Computed values

Task: estimate the GGA-PBEsol result for zinc substituting for iron (Zn(Fe)) in Ba3Fe2SnO9 in P4/mmm (1 of 4 replaced).
Answer: substitution energy 0.55 eV